{"formula": "cubic yttrium(III) oxide", "case": "hafnium–hydrogen defect pair (Hf_Y–H_i), charge state -1, C1 symmetry", "xc": "RPBE at r2SCAN's lattice", "mean H–Y distance (defect H to 4 Y neighbours) [angstrom]": 2.310}